Simulation summary

reaction Sc(cyclo[C(CH2)CHCHCHCH])(MeCp)2* → Sc(MeCp)2* + cyclo[C(CH2)CHCHCHCH]* on Sc/Si-terminated ScSi(010) (axes c < a < b); harmonic transition-state theory on r²SCAN+rVV10//rev-vdW-DF2 (remark: the same calculation in rev-vdW-DF2 missed its lab check on barriers; an adsorbate's ring lies on the surface, and has nearly left its metal); 200 °C forward rate constant, log10(k/s⁻¹): 8.7; 300 °C forward rate constant, log10(k/s⁻¹): 9.6; 400 °C forward rate constant, log10(k/s⁻¹): 10.2
amorphous In-Ga-Zn oxide (In:Ga:Zn = 2:3:1), O atom (bonded to 2 In and 2 Ga; to 1 In and 2 Ga without the defect; 3.42 Å from the defect) at an O vacancy (charge 0; the missing O was bonded to 2 Ga and 1 Zn; nearest metals Ga at 0.9 Å, Ga at 2.0 Å, Zn at 2.2 Å, Zn at 2.9 Å and Ga at 3.2 Å); HSE06 on r²SCAN geometries (remark: such values missed their lab check; a learned potential made the glass; includes a lasting rearrangement of the glass; the sign means little, as η is near 1); ¹⁷O quadrupole coupling constant (C_Q): -2.43 MHz
hydroxylated α-cristobalite SiO2(101) (single silanols, 4.9 OH/nm²), reaction Mg-O-H* + LaCp3 → Mg-O-La(C5H5)2* + CpH (next cycle's ligand exchange; following O-H* + MgCp2 → O-Mg(C5H5)* + CpH and then O-Mg(C5H5)* + H2O → O-Mg(OH)* + CpH; the grafted Mg is bonded to two O and one OH of the surface), 1.63 nm² cell; HSE06-D3(BJ)//r²SCAN+rVV10 (remark: r2SCAN+rVV10 missed its lab check on barriers; the reference surface relaxed to a lower form; the starting fragment isn't quite the equation's); activation energy from the adsorbed state: 0.56 eV; E(TS) − E(separated reactants): -0.87 eV; transition-state energy relative to the adsorbed products: 0.64 eV; overall barrier height including desorption, max(Ej − Ei) over all states i and later states j: 0.56 eV
H2 on Si-precovered (8.9 nm⁻²), Si-terminated Mo3Si(110), 1.35 nm² cell; optB88-vdW//rev-vdW-DF2 (remark: the same calculation in rev-vdW-DF2 missed its lab check on clean surfaces); ΔE_ads (negative for stable adsorption): -0.09 eV
GeSe glass, one He atom, at one cell's bottleneck, centred 2.5 Å from the nearest atom of the undisturbed glass, closest contact He to Se 2.78 Å; PBE0-D3(BJ) on r²SCAN+rVV10 geometries (remark: not checked against measurements; a learned potential made the glass); Ea for permeation (highest transition state on the easiest route through the glass vs. the free gas): 0.29 eV; diffusion activation energy ED (maximum along the most favourable pathway through the glass, measured from the most stable site): 0.33 eV
cuprite (dicopper oxide), H_i-V_Cu pair, charge 0, C3v symmetry, local vibrational mode: the highest of 5, mainly a stretch of O-H; r2SCAN (remark: may depend on the cell's size and k-points); KE(defect H)/KE(mode): 0.92; fraction of the mode's kinetic energy on one O atom 1.03 Å from the defect H atom: 0.08; angle between ⟨111⟩ and the displacement of the defect H atom: 0 deg
SiH3CH3* → SiH2CH3* + H* on Cl-precovered, Si-terminated NiSi2(111) (9.5 Cl/nm²), 1.15 nm² cell; r²SCAN+rVV10//rev-vdW-DF2 (remark: the same calculation in rev-vdW-DF2 missed its lab check on clean surfaces' barriers; the surface itself rearranges; the layer rearranges into a higher form than its reference, and a lower one may exist; it binds differently on the clean surface); transition-state destabilization relative to the clean surface, both energies referenced to the gas (positive = less stable): 1.14 eV
short-circuited RuO2(100)/Hf0.5Zr0.5O2(001)/RuO2(100) capacitor with O-terminated electrodes and monoclinic P21/c Hf0.5Zr0.5O2, 8 cation planes thick, ordered alloy, clamped to the polar phase's lattice, twofold axis a along the polar phase's long axis, rutile RuO2 strained to fit the film, abrupt single-domain model; RPBE on r²SCAN+rVV10 geometries (remark: the same calculation in HSE06 missed its lab check); average electron Schottky barrier of the top and bottom interfaces: 2.49 eV; valence band offset to the electrode Fermi level, averaged over both interfaces: 1.44 eV
amorphous InGaO_x (In/Ga = 1/2), Ga atom (bonded to 4 O; to 5 O without the defect; 2.47 Å from the defect) at an O vacancy holding one H (charge -1; as H on metal; the missing O was bonded to 3 Ga; nearest metals Ga at 1.9 Å, Ga at 2.2 Å, Ga at 2.5 Å, Ga at 2.5 Å and Ga at 2.9 Å); r2SCAN (remark: such values missed their lab check; a learned potential made the glass; metals trap two of the electrons, and in HSE06 such forms are almost never as stable as charge +1; includes a lasting rearrangement of the glass); ⁷¹Ga quadrupole coupling constant (C_Q): 29.4 MHz; asymmetry parameter η of the electric field gradient tensor: 0.47
antipolar Pbca Hf0.5Zr0.5O2 (100) slab in vacuum (6 cation layers), indexed on a 10.0 × 5.2 × 5.1 Å cell, Hf and Zr in alternate planes, with 2 HF taken up on each face per 27 Å² cell; r²SCAN on r²SCAN+rVV10 geometries (remark: not checked against measurements); γ_surf (mean of both faces, relative to the crystal and free HF at 0 K): -0.92 J m⁻²; relative energy ΔE taking the bulk m-phase (P21/c) and isolated HF at 0 K as zero: -212.9 meV per cation; energy of the parent bulk crystal relative to the bulk monoclinic (P21/c) phase: 40.9 meV per cation
β-gallia (space group C2/m, #12), In_Ga-Be_Ga pair, charge +1, spin 1, on the Ga site with 4 O at a mean 1.84 Å and the Ga site with 6 O at a mean 2.00 Å, about C1 symmetry, nucleus: Ga with 6 O at 1.91 to 2.11 Å, 4.19 Å from the atom with the most spin; PBEsol on HSE06 geometries (remark: the sign means little, as η is near 1); ⁶⁹Ga quadrupolar coupling constant CQ: 12.0 MHz
a single W adatom on two layers of pseudomorphic Pd on Mo(110); r²SCAN+rVV10 (remark: not checked against measurements; a lower site may have been missed; the adatom is metastable, as it's lower once it enters or rearranges the surface; it may sink or react before it hops; the adatom is partly embedded, or the surface buckles under it; probably depends on the cell's size; the added element's arrangement is assumed); E_exch, barrier for swapping with a top-layer atom: 0.177 eV
AbbA BccB-stacked parallel GaS bilayer, at -4% biaxial strain, sites lettered from the bottom, anions in capitals; rev-vdW-DF2 with spin-orbit coupling (remark: not checked against measurements); average electrostatic potential at the top-layer atoms relative to the bottom-layer atoms: -17.6 mV
CaF2 (space group Fm-3m), In migration by the vacancy mechanism, path: the lowest for long-range travel, on Ca's site, paired with a vacancy of Ca, charge -1; PBEsol (remark: not checked against measurements); lowest principal component of the activation elastic dipole tensor, transition state minus the orientation average of the ground state (positive if the crystal expands): 4.2 eV; intermediate principal value of the saddle-point elastic dipole tensor relative to the orientation-averaged ground state (positive = expansive): 11.6 eV; maximum eigenvalue of the elastic dipole difference P_saddle − ⟨Pgs⟩, with ⟨ ⟩ the average over orientations (positive = expansive): 14.1 eV
initially adsorbate-free Al(111) slab with Br added at an areal density of 3.6 nm⁻², recoil ejection of AlBr from the surface, kick along the outward normal to the group AlBr as a whole with ligands that it shared with its neighbours, which has 9 Al-Al and 1 Br-Al bonds to the surface and whose Al lies 2.66 Å below the highest atom, 0.83 nm² cell at 0 K, one trajectory after a recoil of 3.212 eV; r²SCAN molecular dynamics; potential energy gained by the system at time 23.01 fs: 0.26 eV; potential energy gained by the system at time 44.76 fs: 0.48 eV; potential energy gained by the system at time 70.07 fs: 0.85 eV; potential energy gained by the system at time 97.34 fs: 1.23 eV; potential energy gained by the system at time 132.4 fs: 1.90 eV; potential energy gained by the system at time 183.05 fs: 2.25 eV
Sn on the Al site at the CSL interface between Al-terminated θ-CuAl2(001) and TiN(001), one solute atom per 0.72 nm², matched at 1:4 surface cells, rotated by 0°, TiN strained by 0.3% and 0.3%; RPBE (remark: not checked against measurements; an idealized interface, with no sites tried inside the TiN; the solute relaxes over 1 Å off that site); solute segregation energy to the energetically preferred site from a substitutional site in bulk CuAl2 (negative if bound): 0.17 eV
(10-10) surface of GaN with one NH2 group bonded to each outermost gallium and one hydrogen atom to each outermost nitrogen, band of the antisymmetric N-H stretch of weakly hydrogen-bonded NH2 bonded to Ga (2 modes per cell) at the reacting site before the step N-H* + SiMe3(NMe2) → N-SiMe3* + HNMe2, 1.0 nm² cell; rev-vdW-DF2; mean bond length ⟨r⟩ of the stretching bonds: 1.026 Å
polar orthorhombic Hf0.5Zr0.5O2(001) thin film (space group Pca2_1) with silicon-terminated CoSi2(001) top and bottom electrodes shorted together, 8 cation planes thick, ordered alloy, fluorite-type CoSi2 strained to fit the film, abrupt single-domain model, polarization counted from cubic fluorite, with 1/2 F added for each outermost cation at its top interface, polarized away from the top interface; r²SCAN+rVV10 (remark: not checked against measurements; the electrode is strained by up to 5.1%; an electrode reconstructed); zero-field Pz of the mid-film structure (cubic fluorite reference): 54.8 μC/cm²; mid-film electric displacement: 54.8 μC/cm²; mid-film strain along the film normal, referenced to bulk with identical in-plane lattice constants: 0.0 %
interstitial H atom near the interface of a SiO2 layer on Si(111), 3.4 Å into the amorphous SiO2 from interface 1, bonded to 1 O at charge +1, bonded to 1 Si at charge -1; HSE06 (remark: one site in one model; its rebonding leaves an atom further out short of a bond); total spin magnetic moment (q = -1): 0.00 μB; length of the shortest bond formed by the H atom, with Si, charge state -1: 1.464 Å; atomic charge of H in the intrinsic atomic orbital basis, charge state -1: -0.19 e
gaseous Bi(OMe)3, name: trimethoxobismuth; binary-encounter-Bethe (BEB) theory on G0W0 levels//ωB97X-D3(BJ) (remark: not checked against measurements); total electron-impact ionization cross section Q_ion(10 eV): 0.00243 Å²; total electron-impact ionization cross section Q_ion(12 eV): 0.829 Å²; total electron-impact ionization cross section Q_ion(15 eV): 2.59 Å²; total electron-impact ionization cross section Q_ion(20 eV): 6.69 Å²; total electron-impact ionization cross section Q_ion(30 eV): 12.7 Å²; total electron-impact ionization cross section Q_ion(50 eV): 17.9 Å²
Mg on Hf's site in a stack of amorphous HfO2 between Ru(0001) electrodes, 2.9 Å from the electrode's outer plane at interface 1, at a site bonded to 5 O + 3 Ru, 10.5×10¹³ per cm²; HSE06 (remark: one site in one model; includes a wider rearrangement of the stack; another form of the defect shifts it differently; run without spin; only its sign was checked against measurements); electron injection barrier shift (positive = EWF increase): 0.58 eV
HCO* dissociation to CH* + O* at the (100) surface of iridium; optB88-vdW//rev-vdW-DF2 (remark: the same calculation in rev-vdW-DF2 missed its lab check); Ea from the adsorbed reactant: 0.61 eV
(100) face of β-ZrF4, reaction Zr(OiPr)* + 3 F* → Zr vacancy + ZrF3(OiPr)(g) at a top Zr atom (originally bonded to 6 F), 1.54 nm² cell; ωB97M-V//r²SCAN+rVV10 (remark: not checked against measurements); energy to desorb the etch product: 4.02 eV
amorphous In-Ga-Zn-O (In:Ga:Zn = 2:1:2), Zn atom (bonded to 4 O; 2.72 Å from the defect) at an O vacancy holding two H (charge +2; as one H on metal and a hydroxyl; the missing O was bonded to 1 In, 1 Ga and 1 Zn; nearest metals Ga at 1.7 Å, In at 2.3 Å, Zn at 2.4 Å, In at 3.3 Å and Zn at 3.4 Å); r2SCAN (remark: not checked against measurements; a learned potential made the glass; without the cell's charged background, about 0.2 eV higher per unit of positive charge; with the core hole its sign may differ); Zn 1s XPS binding energy shift (initial-state approximation) referenced to the mean of all Zn sites in the defect-free film: 0.03 eV; initial-state Zn 1s core-level binding energy shift relative to the same atom in the defect-free structure: -0.19 eV